Calculated properties

Task: estimate the r2SCAN+rVV10 result for Rb2MgI2Cl2 in I4/mmm.
Answer: splitting of the top two valence bands 0.00 eV

Task: estimate the DFT-r2SCAN result for BaMgZn intermetallic in P2_1/c.
Answer: Ba 5p orbital occupancy per atom 6.0, centroid of the occupied Ba 5p PDOS (EF = 0) -14.16 eV, Zn 3d orbital occupancy per atom 10 and centroid of the occupied Zn 3d PDOS (EF = 0) -7.26 eV

Task: estimate the r2SCAN+rVV10 result for KNa2TlI4 (potassium sodium thallium iodide) in P2/m.
Answer: ⟨q_Bader⟩(K) 0.82 e, ⟨q_Bader⟩(Na) 0.87 e, ⟨q_Bader⟩(Tl) 0.58 e and ⟨q_Bader⟩(I) -0.79 e

Task: estimate the DFT-r2SCAN result for MnCoSi (manganese cobalt silicide) in P-62m.
Answer: computed Eg 0.00 eV